RuB [P-6m2] | r2SCAN+SOC (remark: doubtful: it includes the strain energy of another functional's geometry) | ΔEf -0.36 eV per atom
ramsdellite-type titanium dioxide | OFR2 (remark: doubtful: it includes the strain energy of another functional's geometry) | ΔEf -3.15 eV per atom; vs observed: TiO2 (phase not stated): formation enthalpy -939.7 kJ/mol (298.15 K)
CaZrP2 [R3m] | DFT (LDA) (remark: doubtful: it includes the strain energy of another functional's geometry) | ΔEf -1.26 eV per atom
LiZrCuAu3 intermetallic [R3m, no. 160] | DFT (LDA) (remark: doubtful: it includes the strain energy of another functional's geometry) | ΔEf -0.27 eV per atom
CaCuAs (calcium copper arsenide) [P-62m, no. 189] | DFT-PBEsol | ΔEf -0.75 eV per atom
Co3Ge4 (cobalt germanide) [C2/m, no. 12] | hybrid DFT (HSE06) | ΔEf 0.13 eV per atom
HfTa2C2 (hafnium tantalum carbide) [Immm, no. 71] | r2SCAN+D3(BJ)+SOC | ΔEf -0.82 eV per atom
In4GaAs2N3 [C2/m, no. 12] | PET-MAD-S 1.6 (machine-learned potential) | ΔEf 0.19 eV per atom
Ti2Ge [I4/mmm] | TM (remark: doubtful: it includes the strain energy of another functional's geometry) | ΔEf -0.68 eV per atom
MgBe2Zn2S5 [R3m] | r2SCAN+D3(BJ) (remark: doubtful: it includes the strain energy of another functional's geometry) | ΔEf -1.19 eV per atom
YScSi (yttrium scandium silicide) [I4/mmm, no. 139] | DFT (r2SCAN) | ΔEf -0.75 eV per atom
Co2Cu2In2BiSb [Pm, no. 6] | PET-OMat-S (machine-learned potential) | ΔEf 0.13 eV per atom
ordered Mg0.5Zn1.5MnSe3 [P-62m, no. 189] | BLYP (remark: doubtful: it includes the strain energy of another functional's geometry) | ΔEf -0.69 eV per atom
ordered NiSe0.5S1.5 [P-3m1, no. 164] | HSE06+D3(BJ) (remark: doubtful: it includes the strain energy of another functional's geometry) | ΔEf -0.38 eV per atom
Ti3MnCr4 intermetallic [Im-3m, no. 229] | DFT-PBEsol | ΔEf 0.06 eV per atom
Ca4Au5In intermetallic [P4/mmm, no. 123] | DFT (r2SCAN) | ΔEf -0.72 eV per atom
IrRuRh3Pt2 intermetallic [Cm, no. 8] | DFT (r2SCAN) | ΔEf -0.01 eV per atom
ordered Pd3PtZn1.5Cd0.5 [I4mm, no. 107] | r2SCAN+SOC | ΔEf -0.38 eV per atom
ordered Hg0.5Zn0.5Se [Pmn2_1, no. 31] | PET-MAD-S 1.6 (machine-learned potential) | ΔEf -0.55 eV per atom
ordered FeCo2Si0.5Ge1.5 [Pmm2, no. 25] | DFT (r2SCAN) (remark: doubtful: it includes the strain energy of another functional's geometry) | ΔEf -0.11 eV per atom
Sc5CuS8 [F-43m] | DFT (r2SCAN) | ΔEf -1.97 eV per atom
MgZr3Ir2NiGa2 [Amm2, no. 38] | DFT (r2SCAN) | ΔEf -0.75 eV per atom
LaAgSeSO8 [P3m1, no. 156] | SevenNet-0 (machine-learned potential) | ΔEf -1.52 eV per atom
CaPt3Al2 intermetallic [P6/mmm, no. 191] | DFT-PBEsol | ΔEf -1.02 eV per atom
Ni2Al5 [C2/c] | DFT (r2SCAN) (remark: doubtful: it includes the strain energy of another functional's geometry) | ΔEf -0.43 eV per atom
Nb5Ru6Pt intermetallic [Immm, no. 71] | hybrid DFT (HSE06) (remark: doubtful: it includes the strain energy of another functional's geometry) | ΔEf -0.43 eV per atom
LaUW2B8 [Amm2] | hybrid DFT (HSE06) (remark: doubtful: it includes the strain energy of another functional's geometry) | ΔEf -0.54 eV per atom
Pt2AgCu4 intermetallic [R3m, no. 160] | PET-MAD-S 1.6 (machine-learned potential) | ΔEf -0.04 eV per atom
Ti8In intermetallic [I4/mmm, no. 139] | WC (remark: doubtful: it includes the strain energy of another functional's geometry) | ΔEf -0.07 eV per atom
Rb4Zn2PbSn intermetallic [Amm2, no. 38] | DFT-PBEsol | ΔEf -0.12 eV per atom
RuSn2 intermetallic [I4/mcm, no. 140] | r2SCAN+SOC | ΔEf -0.09 eV per atom
Rb2PbO3 (rubidium lead oxide) [Pnma, no. 62] | DFT (LDA) (remark: doubtful: it includes the strain energy of another functional's geometry) | ΔEf -1.50 eV per atom